Computed values

AlIn6P2As5 (No. 8) / PBEsol / unit cell dimension a 18.37 Å / b 4.223 Å / lattice parameter c 10.34 Å / angle between the a and c axes of the conventional cell 111.9 deg
rutile-type silica, (100) surface, d_slab = 6.4 Å / non-SCC DFTB (tight binding) / surface energy per unit area 0.87 J/m²; vs experimental value: SiO2 (amorphous): mean surface energy = 0.259 J/m² (296 K, surface enthalpy, dried precipitated silica gel, heat of solution calorimetry)